| Crystal | Space group | Case | measured | Functional | Remark | Net magnetic moment [μB/atom] |
|---|---|---|---|---|---|---|
| SnV$_3$O$_7$ | P2$_1$/m | - | - | PBE+U | - | 0.3 |
| chromium oxybromide | - | ultrathin sheet, in-plane ε$_{xx}$ = ε$_{yy}$ = +3% | - | GGA-PBEsol | - | 1.0 |
| La$_2$FeMnO$_6$ | Fm$\bar{3}$m | - | - | DFT-LDA | - | 0.6 |
| Bi2RuAlO6 | P4/mmm | - | - | SCAN | - | 0.0 |
| CoAg | Amm2 | - | - | GGA-PBE | - | 0.9 |
| VNbO4 | P21 | +3% uniaxial strain along [100], other dimensions held | - | GGA-PBEsol | - | 0.3 |
| CrNbCN | R3m | - | - | LDA (VWN) | - | 0.4 |
| Fe4O3F5 | Amm2 | -0.75% uniaxial strain along [010] | - | GGA-PBEsol | - | 0.0 |
| Sr$_3$Cr$_2$O$_5$F$_2$ | I4/mmm | - | - | PBE+U | - | 0.0 |
| Re2S3Te | P3m1 | - | - | GGA-PBE | - | 0.1 |
| HCrO$_2$ | Pm | +2.4% strain along the [001] axis, no transverse cell relaxation | - | RPBE | - | 0.0 |
| CrCTe | Cmc2$_1$ | fixed MoCTe cell | - | GGA-PBE | - | 0.7 |
| PbVO$_3$ | P4mm | (110) in-plane biaxial strain of +0.8% | - | GGA-PBEsol | - | 0.2 |
| Mn$_3$SnN | P$\bar{4}$m2 | - | Mn3SnN (perovskite, Pm-3m): saturation moment per atom = 0.396 μB (ferromagnetic, per Mn atom) | optB88-vdW | - | 0.0 |
| CuVAsO$_6$ | Cc | - | - | r2SCAN+rVV10 | - | 0.1 |
| TaRuAlCo | Pmmm | on the lattice of TaRuIrCo | - | r²SCAN | - | 0.1 |
| MnFeP$_2$ | Pmc2$_1$ | - | - | GGA-PBEsol | - | 0.2 |
| WTi$_2$VO$_8$ | Pmmm | under uniaxial strain of -1.5% in the [100] direction | - | SCAN | - | 0.2 |
| MnPtSe2 | P-3m1 | - | - | LDA (VWN) | - | 0.0 |
| Na$_3$BiCo$_2$O$_6$ | C2/m | - | - | r²SCAN | - | 0.5 |
| MoCo$_3$ | Pm$\bar{3}$m | - | - | r²SCAN | - | 0.3 |
| rhombohedral LaFeO3 | R-3c | spins ferromagnetic | LaFeO3 (orthorhombic perovskite, Pnma): saturation moment per atom = 0.0088 μB (single crystal, in a saturating field, weak ferromagnetic moment of canted antiferromagnet, bulk) | WC | - | 0.7 |
| Hf2Ti2VSi3 | Pm | +1.5% biaxial strain in the (010) plane, other dimensions held | - | GGA-PBE | - | 0.1 |
| CdI2-type vanadium(II) chloride | - | - | - | LDA+U | not the ground state | 1.0 |
| FeNiSbBr | P3m1 | - | - | LAK | doubtful | 0.5 |
| Eu3Co3Ga | Cmcm | - | - | PBE+U | - | 2.7 |
| MnIr3 | P63/mmc | - | - | GGA-PBE | not the ground state | 0.4 |
| Cs$_2$BaTiS$_4$ | P$\bar{3}$m1 | - | - | RPBE | - | 0.1 |
| La$_2$NiAlO$_6$ | P4/mmm | - | - | vdW-DF-C09 | doubtful | 0.0 |
| PbBiFeTiO$_6$ | Imm2 | (100) in-plane biaxial strain of -0.5% | - | r²SCAN | - | 0.5 |
| Li2Cr3TeO8 | R-3m | +2.25% biaxial strain in the (10-10) plane | - | mBJ | - | 0.6 |
| SrCoGe | P2$_1$2$_1$2$_1$ | - | - | GGA-PBE | - | 0.0 |